DFT results

formula & symmetry & case & functional & remark & result \\
\hline
Hf2S2SeTe & P3m1 & - & r²SCAN+D3(BJ) & - & a-axis length 3.736 Å; c-axis length 12.45 Å \\
W$_{2}$Se$_{3}$S & Cm & freestanding sheet, 2-layer stack & PBE+D3(BJ) & doubtful & conduction band minimum below the vacuum level 4.10 eV \\